Q: What does HSE06 give for HfSe in P63/mmc (remark: doubtful: it includes the strain energy of another functional's geometry)?
A: The relative total energy (P-6m2 phase taken as zero) is 144.3 meV per atom.

Q: What does SevenNet-0 (machine-learned potential) give for ZrSe in P63/mmc?
A: The relative total energy (P-6m2 phase taken as zero) is -0.10 meV per atom.

Q: What does PBEsol give for HfS in I41md?
A: The relative total energy (P-6m2 phase taken as zero) is 20.46 meV per atom.

Q: What does RPA@r2SCAN give for ZrTe in Fm-3m?
A: The relative total energy (P-6m2 phase taken as zero) is 409.9 meV per atom.